Calculated properties

Compound, Space group, Method, Result
C5H3N3O2, "P2_1/c, No. 14", r2SCAN+rVV10, electron m* at 9° relative to the c axis 1.4 m_e; electron m* (∥ b) 2.0 m_e; me* (9° from a*) 5.6 m_e
CaCuO2, "P2_1/c, No. 14", r2SCAN, me* along c 1.2 m_e; electron m* (∥ b) 9.4 m_e
C17H16N2, "I4_1, No. 80", r2SCAN+rVV10, electron effective mass in the ab plane 24 m_e; me* along c 12 m_e
Ba2GaHO14P4, "P-1, No. 2", r2SCAN, electron effective mass along a direction 13° from the reciprocal axis c* 0.50 m_e; conduction-band effective mass at 25° from the a axis 0.53 m_e; electron effective mass at 6° from the b axis 0.54 m_e
C15H17N3O4, P-1, r2SCAN+rVV10, electron effective mass along a 4.4 m_e
Gd2O7Ti2, "Cmc2_1, No. 36", r2SCAN, electron effective mass along a 1.2 m_e; me* along c 38 m_e
Ga2AlTe3, C2/m, r2SCAN+rVV10, electron m* (∥ b) 0.21 m_e; conduction-band effective mass at 5° from the a axis 0.37 m_e; electron effective mass along a direction 5° from the reciprocal axis c* 0.51 m_e
C24H18Cl2N2PdS2, "P-1, No. 2", r2SCAN+rVV10, effective mass mn* for electrons 8° away from [1−1−1] 6.1 m_e; effective mass mn* for electrons 15° away from [01−1] 7.5 m_e; effective mass mn* for electrons 17° away from [101] 41 m_e
C10H12N2O8S2, "P-1, No. 2", r2SCAN+rVV10, me* along c 2.3 m_e; conduction-band effective mass 13° off the ac-plane normal 28 m_e
CsDy2CuS4, Cmcm, r2SCAN, electron effective mass along a 0.30 m_e; electron m* (∥ b) 1.1 m_e; me* along c 1.8 m_e
OS2Sr3, "P-3m1, No. 164", r2SCAN, electron effective mass in the ab plane 0.45 m_e; me* along c 0.48 m_e
AgMgF4, P21/c, r2SCAN, me* along c 11 m_e
C10H10Cl4OTi2, "P2_1/c, No. 14", r2SCAN+rVV10, conduction-band effective mass at 2° from the a axis 4.5 m_e; electron m* (∥ b) 28 m_e
CaHgSiO4·H2O, "Cc, No. 9", r2SCAN, conduction-band effective mass at 18° from the a axis 0.73 m_e; electron m* (∥ b) 0.79 m_e; electron effective mass along a direction 18° from the reciprocal axis c* 0.85 m_e
CrMnO12P3Ti, "R3c, No. 161", r2SCAN+U, electron effective mass in the ab plane 32 m_e; me* along c 27 m_e
Bi2S5Sr2, "P-3m1, No. 164", r2SCAN+rVV10, electron effective mass in the ab plane 0.28 m_e
hexagonal Ce2O3, -, r2SCAN+U, electron effective mass in the ab plane 3.4 m_e; me* along c 1.5 m_e
CuAl2Se3I, Cm, r2SCAN+rVV10, electron m* (∥ b) 0.18 m_e; electron effective mass along a direction 4° from the reciprocal axis c* 0.27 m_e; conduction-band effective mass at 4° from the a axis 0.35 m_e
BrCClDy2, "P3m1, No. 156", r2SCAN+rVV10, electron effective mass in the ab plane 0.34 m_e; me* along c 2.1 m_e
Nb3O24P6Y, "R3, No. 146", r2SCAN, electron effective mass in the ab plane 6.6 m_e; me* along c 8.1 m_e
C33H34BLiN2O6, P1, r2SCAN+rVV10, electron effective mass at 13° from the b axis 20 m_e; conduction-band effective mass at 9° from the a axis 20 m_e
Cs4GeP4S12, "C2/c, No. 15", r2SCAN+rVV10, me* (4° from a*) 1.5 m_e; electron m* at 4° relative to the c axis 2.0 m_e; electron m* (∥ b) 5.0 m_e
BaGa2O6Si, "C2/c, No. 15", r2SCAN, electron m* at 2° relative to the c axis 0.37 m_e; me* (2° from a*) 0.49 m_e; electron m* (∥ b) 0.51 m_e
Co2F3O, "Cmcm, No. 63", r2SCAN+U, me* along c 7.4 m_e; electron m* (∥ b) 9.9 m_e; electron effective mass along a 20 m_e
Cd3Ga2Te6, "C2, No. 5", r2SCAN+rVV10, electron m* (∥ b) 0.14 m_e; me* along c 0.14 m_e; effective electron mass along a* 0.17 m_e
F9Hg2Tl3Zn, "P-3m1, No. 164", r2SCAN, electron effective mass in the ab plane 0.96 m_e; me* along c 3.9 m_e
O6RbScSe2, "P6_3mc, No. 186", r2SCAN, electron effective mass in the ab plane 1.4 m_e; me* along c 22 m_e
C16H18FNO2, "C2, No. 5", r2SCAN+rVV10, electron m* (∥ b) 12 m_e; effective mass mn* for electrons 10° away from [10−1] 15 m_e; effective mass mn* for electrons 23° away from [101] 26 m_e
Ca3S4Sn, "P4/mmm, No. 123", r2SCAN, electron effective mass in the ab plane 0.11 m_e; me* along c 10 m_e
Bi2S4Sr, "Cmcm, No. 63", r2SCAN+rVV10, electron effective mass along a 0.16 m_e; electron m* (∥ b) 0.32 m_e; me* along c 0.85 m_e
H8K3Tc, "I-42m, No. 121", r2SCAN, electron effective mass in the ab plane 2.0 m_e; me* along c 0.97 m_e
F6PbYb, "C2/m, No. 12", r2SCAN, electron m* (∥ b) 5.5 m_e; conduction-band effective mass at 6° from the a axis 6.8 m_e; electron effective mass along a direction 6° from the reciprocal axis c* 20 m_e